ordered W0.5Mo0.5Co (space group Cmmm, orthorhombic)
functional: r2SCAN
volume: 12.8 Å³/atom